Simulation summary

[r2SCAN+rVV10] NaCl-type AlN with La substituting 8.33% of the cations, stress-free, one quasi-random Al44La4N48 cell (remark: not checked against measurements): lattice constant a = 4.216 Å
[r²SCAN] Nb3AsTe3 (P63/m): lattice constant a = 10.487 Å, lattice constant c = 3.590 Å
[r²SCAN] layered hexagonal (held flat) GaN with Lu on 8.33% of the cation sites, clamped to the wurtzite phase's (0001) plane at +2% biaxial strain, one quasi-random Ga44Lu4N48 cell (remark: not checked against measurements): lattice constant a = 3.293 Å, lattice constant c = 4.902 Å
[r²SCAN] LuIrSn (P6̄2m): lattice constant a = 7.462 Å, lattice constant c = 3.772 Å; vs experiment: a = 7.45, c = 3.75 Å (Fe2P type)
[r²SCAN] Pca2₁ ZrO₂ with 3.12% Al on cation sites and 1.56% F on anion sites, stress-free, one quasi-random Zr31AlO63F cell (remark: not checked against measurements): lattice constant a = 5.293 Å, lattice constant b = 5.060 Å, lattice constant c = 5.094 Å
[r²SCAN] NaCl-type AlN with Ga substituting 50% of the cations, stress-free, one quasi-random Al24Ga24N48 cell: lattice constant a = 4.133 Å
[GGA-PBEsol] Li₂IrIn (F4̄3m): lattice constant a = 6.232 Å
[LDA] Al₀.₇₅Sc₀.₂₅N in the NaCl (B1) structure with 12.5% zirconium on the metal sites and compensating metal vacancies on 4.17% of them, stress-free, one quasi-random Al28Sc12Zr6N48 cell (remark: not checked against measurements): lattice constant a = 4.226 Å